Calculated properties

* elemental tantalum (Ta) in P42/mnm, He–vacancy complex, the lowest of the inequivalent Ta sites, He next to 2 Ta: r²SCAN (remark: not checked against measurements) binding energy of interstitial helium to the vacancy excluding ZPE (positive for attraction) 1.47 eV, binding energy E_b between the vacancy and the He interstitial (zero-point vibrations included, positive if binding is favourable) 1.50 eV